formula; space group; case; functional; atomic volume [A^3/atom]
RhAuPb4; I422, tetragonal; uniaxially strained by -1.6% along [110]; PBE; 25.0